Mg on B's site next to Mg on B's site in BN [F-43m] was studied in hybrid DFT (HSE06) (remark: shallow levels aren't counted), where its most positive stable net charge equals 0 e and its q_min (most negative stable charge) equals -2 e.

Within hybrid DFT (HSE06), the aluminum–fluorine complex (Al_Ti–F_O) in anatase (TiO2) (remark: shallow levels aren't counted) is found to have a most positive stable net charge of 1 e and a q_min (most negative stable charge) of 0 e.

Within hybrid DFT (HSE06), the fluorine–fluorine complex (F_O–F_O) in low quartz (SiO2) (remark: shallow levels aren't counted) is found to have a most positive stable net charge of 2 e and a q_min (most negative stable charge) of -2 e.

The carbon–magnesium complex (C_Si–Mg_Si) in β-Si3N4 was studied in hybrid DFT (HSE06) (remark: the host may rearrange around C_Si–Mg_Si(+1); shallow levels aren't counted), where its most positive stable net charge equals 1 e.